Computed values

According to r2SCAN+rVV10, WSSe (C2/m) has a softest optical mode frequency at q = 0 (negative if unstable) of -201.7 cm^-1.

At the GGA-PBEsol level, SnPbSi2CGe3 (Cm) shows a softest optical mode frequency at q = 0 (negative if unstable) of 22.81 cm^-1.

According to SevenNet-l3i5 (machine-learned potential), NiPdGaAl (F-43m) has a softest optical mode frequency at q = 0 (negative if unstable) of 115.4 cm^-1.

At the GGA-PBEsol level, AuZn5 (P-62m) (-1% equibiaxial strain in (0001)) shows a softest optical mode frequency at q = 0 (negative if unstable) of 82.45 cm^-1.

At the r²SCAN level, ScPtAgIn (F-43m) shows a softest optical mode frequency at q = 0 (negative if unstable) of 74.82 cm^-1 and an electron mean free path λ (300 K) of 5.579 nm.

According to PET-OMat-S (machine-learned potential), dititanium nitride (R-3m) (at 8 GPa) has a softest optical mode frequency at q = 0 (negative if unstable) of 239.1 cm^-1.

At the GGA-PBEsol level, Cs2LiInF6 (P-3m1) shows a softest optical mode frequency at q = 0 (negative if unstable) of 39.65 cm^-1.

At the PBEsol+D3(BJ) level, CNH6F (R3m) (+1.5% biaxial (0001) strain at constant perpendicular cell length) shows a softest optical mode frequency at q = 0 (negative if unstable) of 144.2 cm^-1.